DFT results

| Compound | Space group | Case | Theory | Result |
|---|---|---|---|---|
| Y<sub>2</sub>NiPdSi (yttrium nickel palladium silicide) | Cm | - | LAK | DOS within ~0.4 eV of E<sub>F</sub> 0.600 states/eV per atom |
| Zr-Cu-Al compound ZrCu<sub>7</sub>Al<sub>5</sub> | Cm | neutral Zr<sub>Al</sub> defect (next to 5 Al, 8 Cu and 1 Zr), supercell size: 26 atoms | HSE06 | DOS within ~0.4 eV of E<sub>F</sub> 0.260 states/eV per atom |
| Ir-Pd compound Ir<sub>5</sub>Pd | P-3m1 | Pt<sub>Pd</sub> defect, 25% Pt doping | r²SCAN | DOS within ~0.4 eV of E<sub>F</sub> 1.007 states/eV per atom |
| La6AsP2Te3 | P-1 | neutral Te vacancy (site 1 of 2), 36-atom cell | r²SCAN+SOC | DOS within ~0.4 eV of E<sub>F</sub> 0.479 states/eV per atom |
| S<sub>3</sub>Sc<sub>8</sub>Se<sub>3</sub> | C2/m | - | SG4 | DOS within ~0.4 eV of E<sub>F</sub> 0.567 states/eV per atom |
| As<sub>2</sub>GaIn<sub>5</sub>N<sub>4</sub> | P1 | Ge<sub>As</sub> defect (next to 1 Ga and 3 In), 1 in every 4 substituted | SG4 | DOS within ~0.4 eV of E<sub>F</sub> 0.090 states/eV per atom |
| Y-Ir-In compound Y<sub>3</sub>Ir<sub>2</sub>In<sub>4</sub> | P-6 | Au<sub>Ir</sub> defect (next to 3 In and 6 Y), 25% Au doping | r²SCAN | DOS within ~0.4 eV of E<sub>F</sub> 0.476 states/eV per atom |
| CaRuFeP<sub>2</sub> (calcium ruthenium iron phosphide) | I-4m2 | neutral Fe<sub>i</sub> defect, supercell size: 25 atoms | r²SCAN | DOS within ~0.4 eV of E<sub>F</sub> 0.390 states/eV per atom; spin polarization P close to the Fermi level -4.21 %; total spin magnetic moment of the cell 1.588 μ_B; max. atomic spin moment m<sub>s</sub> 1.471 μ_B |
| Ti2ZnAl | P4/mmm | neutral Al-on-Zn antisite, 32-atom cell | HSE06 | DOS within ~0.4 eV of E<sub>F</sub> 0.675 states/eV per atom |
| La<sub>2</sub>PdAs<sub>2</sub> (lanthanum palladium arsenide) | P6<sub>3</sub>/mmc | - | r²SCAN | DOS within ~0.4 eV of E<sub>F</sub> 0.215 states/eV per atom |
| Hf<sub>4</sub>Co<sub>7</sub>Ge<sub>6</sub> (hafnium cobalt germanide) | Im-3m | Ta<sub>Hf</sub> defect, 1 in every 8 substituted | TM | DOS within ~0.4 eV of E<sub>F</sub> 0.584 states/eV per atom |
| Mg-Zr-Pt compound MgZr<sub>2</sub>Pt | P4mm | - | vdW-DF3-opt2 | DOS within ~0.4 eV of E<sub>F</sub> 0.594 states/eV per atom |
| Fe-Ga compound Fe<sub>13</sub>Ga<sub>9</sub> | C2/m | neutral Va<sub>Fe</sub> defect (site 5 of 6), supercell size: 44 atoms | r²SCAN | DOS within ~0.4 eV of E<sub>F</sub> 0.494 states/eV per atom; spin polarization P close to the Fermi level -35.62 %; total spin magnetic moment of the cell 62.59 μ_B; max. atomic spin moment m<sub>s</sub> 2.816 μ_B |
| Ti2NbSi2 | P4/mbm | - | LDA | DOS within ~0.4 eV of E<sub>F</sub> 0.525 states/eV per atom |
| MgY2AlN | P4/mmm | O substituting for N, 1 in 8 | HSE06 | DOS within ~0.4 eV of E<sub>F</sub> 0.208 states/eV per atom |
| Au-In-Sn compound Au<sub>6</sub>InSn<sub>3</sub> | Cmc2<sub>1</sub> | - | HSEsol | DOS within ~0.4 eV of E<sub>F</sub> 0.312 states/eV per atom |
| Pt-Pd-Cu compound PtPdCu<sub>6</sub> | P4/mmm | - | vdW-DF-cx | DOS within ~0.4 eV of E<sub>F</sub> 0.404 states/eV per atom |
| Nb-Rh-Al compound Nb<sub>2</sub>RhAl<sub>3</sub> | P6<sub>3</sub>/mmc | neutral Va<sub>Nb</sub> defect, supercell size: 36 atoms | r²SCAN+SOC | DOS within ~0.4 eV of E<sub>F</sub> 0.570 states/eV per atom |
| Ta-W-Mo compound TaW<sub>2</sub>Mo | F-43m | neutral Va<sub>Mo</sub> defect, supercell size: 32 atoms | r²SCAN | DOS within ~0.4 eV of E<sub>F</sub> 0.539 states/eV per atom |
| Ir-Co-Ni compound Ir<sub>2</sub>CoNi | I4/mmm | - | PBEsol | DOS within ~0.4 eV of E<sub>F</sub> 1.446 states/eV per atom; spin polarization P close to the Fermi level -11.50 %; max. atomic spin moment m<sub>s</sub> 0.636 μ_B |
| Au3InSbBi | P21/m | neutral Sb vacancy, 24-atom cell | r²SCAN | DOS within ~0.4 eV of E<sub>F</sub> 0.406 states/eV per atom |
| Ge3Si | R-3 | - | GFN1-xTB (tight binding) | DOS within ~0.4 eV of E<sub>F</sub> 0.232 states/eV per atom |
| BaLaZn<sub>2</sub>Si<sub>2</sub> (barium lanthanum zinc silicide) | P-3m1 | - | TM | DOS within ~0.4 eV of E<sub>F</sub> 0.533 states/eV per atom |
| Ba<sub>3</sub>Nb<sub>2</sub>O<sub>7</sub> (barium niobium oxide) | I4/mmm | Sb<sub>Nb</sub> defect, 1 in every 4 substituted | PBEsol | DOS within ~0.4 eV of E<sub>F</sub> 0.269 states/eV per atom |